Calculated properties

| Crystal | Space group | System | Theory | Remark | Result |
|---|---|---|---|---|---|
| C14 YOs2 | P6_3/mmc, no. 194 | (10-11)-oriented single crystal, current in the (10-11) plane at 90° to [-12-10], completely diffuse boundary scattering at the surfaces | PBEsol + a Boltzmann size-effect model | not checked against measurements; its bulk resistivity comes from a calculation that missed its lab check; the phonons aren't converged; the lattice has imaginary phonons at 295 K in one or more functionals; the mean free path is too short for Boltzmann transport to be reliable | resistivity of a 5 nm wide square wire at 295 K 70.7 μΩ·cm; resistivity of a 10 nm wide square wire at 295 K 63.1 μΩ·cm; resistivity of a 20 nm wide square wire at 295 K 59.4 μΩ·cm |
| monoclinic Ni3Sn4 | C2/m, no. 12 | monocrystalline, zero surface specularity, mean over crystallographic orientations | r²SCAN with spin–orbit coupling + a Boltzmann size-effect model | not checked against measurements; its bulk resistivity comes from a calculation that missed its lab check | resistivity of a 5 nm wide square wire at 295 K 50.2 μΩ·cm; resistivity of a 10 nm wide square wire at 295 K 32.9 μΩ·cm; resistivity of a 20 nm wide square wire at 295 K 24.2 μΩ·cm; resistivity of a 50 nm wide square wire at 295 K 19.0 μΩ·cm |
| orthorhombic Nb5B6 | Cmmm, no. 65 | (101) top surface, in-plane current perpendicular to [10-1], single crystal, fully diffuse surfaces, setting with a < b | r²SCAN + a Boltzmann size-effect model | not checked against measurements; its bulk resistivity comes from a calculation that missed its lab check | resistivity of a 5 nm wide square wire at 295 K 33.0 μΩ·cm; resistivity of a 10 nm wide square wire at 295 K 22.6 μΩ·cm; resistivity of a 20 nm wide square wire at 295 K 17.2 μΩ·cm |
| CaAg2 | Imma | averaged over orientations, single crystal with fully diffuse surfaces | PBEsol + a Boltzmann size-effect model | not checked against measurements; its bulk resistivity comes from a calculation that missed its lab check | resistivity of a 5 nm wide square wire at 295 K 38.9 μΩ·cm; resistivity of a 10 nm wide square wire at 295 K 23.4 μΩ·cm; resistivity of a 20 nm wide square wire at 295 K 15.4 μΩ·cm; resistivity of a 50 nm wide square wire at 295 K 10.6 μΩ·cm |